| Compound | Symmetry | Case | Method | Result |
|---|---|---|---|---|
| InGa2P3 | P3m1, #156 | -1.6% (0001) biaxial strain | SG4 | energy relative to the unstrained cell 6.136 meV/atom; mean in-plane stress, positive in tension -2.800 GPa |
| YScIn2N4 | P2/m, #10 | -1.2% (001) biaxial strain | PET-OMat-S+D3(BJ) (machine-learned potential) | energy relative to the unstrained cell 4.402 meV/atom; mean in-plane stress, positive in tension -4.694 GPa |
| LiTlS | P3m1, #156 | [0001]–[1-100] shear strain: +3.38% | PBEsol | energy relative to the unstrained cell 0.407 meV/atom; shear stress 0.175 GPa |
| Al2Se2Te | I4_1md, #109 | uniaxial strain ε = -3% along [100] | rSCAN | energy relative to the unstrained cell 5.265 meV/atom; uniaxial stress, positive in tension -1.860 GPa |